First-principles data

Q: What does DFT (PBEsol) give for Sn$_3$S$_4$Se$_2$ in Cm (remark: doubtful: it includes the strain energy of another functional's geometry)?
A: The ΔE relative to the C2/m ordered structure (39% unlike pairs) is 2.406 meV/atom.